Formula	Symmetry	Case	Method	Remark	Result
CH3CH2CH* → CH3CH2C* + H* on the Ni/Si-terminated NiSi(010) surface (lattice parameters b < a < c)	-	-	rev-vdW-DF2	not checked against measurements	reaction energy (each species adsorbed separately) 0.23 eV
Ga2O3 with an amorphous structure	-	reaction Ga-O + H2O → Ga-OH + H-O of one molecule with one Ga-O bond, representative scissile bond of 1.84 Å, attacked Ga center 4-fold coordinated by O, departing O 3-fold by Ga, angled 114° and 114° from that bond	rev-vdW-DF2 on r²SCAN+rVV10 geometries	not checked against measurements; a learned potential made the glass; other bonds change too; the search is unsure in glasses with a metal	energy of the molecule beside the bond before it reacts (relative to the free gas and the empty glass) 0.58 eV
a-InGaZnO (In:Ga:Zn = 4:1:1)	-	O atom (bonded to 2 In and 2 Zn; 3.56 Å from the defect) at interstitial H (charge +1; as a hydroxyl; nearest metals In at 2.6 Å, In at 2.6 Å, In at 2.7 Å, In at 3.2 Å and In at 3.5 Å)	r²SCAN	such values missed their lab check; a learned potential made the glass; the structure isn't a minimum in HSE06	quadrupole coupling C_Q of ¹⁷O -2.56 MHz; field-gradient asymmetry η 0.76
the reaction SiBr3CH3* → SiBr2CH3* + Br* on W(110)	-	-	r²SCAN+rVV10//rev-vdW-DF2	the same calculation in rev-vdW-DF2 missed its lab check	activation barrier from the adsorbed reactant 0.16 eV; energy of the transition state relative to the gas-phase reactant -0.92 eV
e + MoCl5(NCO) → NCO + MoCl5+ + 2e (dissociative ionization, gas phase)	-	-	B2GP-PLYP-D3(BJ)//ωB97X-D3(BJ)	not checked against measurements	thermochemical threshold energy at 0 K 10.99 eV
B-Nb2O5	C2/c	Si on O's site, on the 8f site with 2 Nb neighbours at a mean 1.94 Å, with the pure elements as reservoirs	rev-vdW-DF2 with HSE06 band edges	a lower state may be missing; an unsure finite-size correction; not checked against measurements	formation energy with Fermi level in mid gap -3.23 eV; most stable charge with Fermi level in mid gap 6 e
a-Al2O3 (7.2 OH/nm²)	-	band of the symmetric C-H stretch of CH3 bonded to Si (3 modes per cell) at the reacting site after the step O-H* + SiMe3(NMe2) → O-SiMe3* + HNMe2, cell covering 1.1 square nanometres	r²SCAN+rVV10	one small patch, and a learned potential made the glass; the product may have lower forms	mean length of the stretching bonds 1.095 Å; Cartesian force constant between the bond's two atoms (along the bond) 29.8 eV/Å²
gaseous Co(acac)(CO)2	-	acac: acetylacetonato	PBE0-D3(BJ)	a ground state's spin is unsure	shortest Co-O distance (centre to ligand) 1.907 Å; longest Co-O distance (centre to ligand) 1.997 Å; Co-C distance (centre to ligand) 1.843 Å; intrinsic atomic orbital charge on the central Co 0.96 e; Bader charge on the central Co 1.02 e
NH2- and NH-covered beta-phase Si3N4(0001) (6.0 and 6.0 per nm², respectively)	-	surface Si atom (bonded to 3 N, and to S of the adsorbate; 1.4 Å below the adsorbate-free surface's top heavy atom) beside reacted atomic S (turned into H2NS (with NH2 from the slab, on Si)), areal coverage of 0.67 per square nanometer	r²SCAN ΔSCF on r²SCAN+rVV10 geometries	its lab check passed, but had no case like this; other products may be lower	core-level Si 2p3/2 binding energy (from the vacuum level of the adsorbate-free surface, calibrated to one measured line) 104.82 eV; core-level Si 2p3/2 binding-energy shift (relative to the substrate's own line) 0.15 eV; initial-state part of the Si 2p3/2 shift (relative to the substrate's own line) 0.22 eV; final-state (screening) part of the Si 2p3/2 shift (relative to the substrate's own line) -0.07 eV
Ti3AlC2	P63/mmc	-	TASK	not checked against measurements	Fermi surface area summed over both spins 15.1 Å⁻²; mean Fermi velocity 4.77 ×10⁵ m/s; density of states at the Fermi level 0.273 states/(eV atom)
amorphous SiO2 surface with an OH density of 4.1 nm⁻²	-	reaction O-[C2H6ClSi]* + Ru(EtCp)2 → O-Ru(EtCp)* + [C2H6ClSi]EtCp (Ru(EtCp)2 = bis(ethylcyclopentadienyl)ruthenium) at a full inhibitor layer of dichlorodimethylsilane (bound by SiMe2Cl2 + H* → SiC2H6Cl* + HCl; 2.8 per nm²), cell footprint 1.45 nm²	r²SCAN+rVV10	not checked against measurements; from a constrained structure, not a true saddle; one patch of a glass that a learned potential made; the slab has a lower form	transition-state energy (relative to the separated reactants) 4.36 eV; activation barrier (from the adsorbed state) 4.98 eV
pristine Mo(110)	-	CF3COOH adsorbed, cell footprint 1.12 nm²	RPBE//r²SCAN+rVV10	not checked against measurements	molecular adsorption energy (negative if bound) -0.84 eV